DFT results

According to DFT (r2SCAN), Sr2Ti2O5 (space group #47) (in the unit cell of Ba2Ti2O5) has an average nearest-neighbor distance ⟨dNN⟩ of 2.153 Å and a ⟨d⟩ from the Sr site to its 10 NNs of 2.820 Å.
According to DFT (r2SCAN), ordered Cd0.5Hg0.5GeP1.5As0.5 (space group #1) (in the unit cell of ZnHgGe2P3As) has an average nearest-neighbor distance ⟨dNN⟩ of 2.359 Å and a ⟨d⟩ from the Cd site to its 4 NNs of 2.521 Å.
According to DFT (r2SCAN), MgScSi6 (space group #123) (in the unit cell of MgScGa6) has an average nearest-neighbor distance ⟨dNN⟩ of 2.804 Å and a ⟨d⟩ from the Si site to its 12 NNs of 2.902 Å.
According to DFT (r2SCAN), brookite TiO2 (space group Pbca) (+1.12% shear strain between [001] and [010]) has an average nearest-neighbor distance ⟨dNN⟩ of 1.890 Å, a shortest center-to-vertex distance in the Ti coordination polyhedron of 1.872 Å and a longest Ti bond length in the first coordination shell of 2.069 Å.